Computed values

| crystal | system | theory | remark | segregation energy at the most stable site, relative to a substitutional site in bulk Rh (negative = favorable segregation) [eV] |
|---|---|---|---|---|
| Cl at the Σ9 symmetric tilt grain boundary with [1-10] tilt axis and (114) habit plane in fcc Rh | one solute atom per 1.23 nm² | r2SCAN | this method missed its lab check | -0.97 |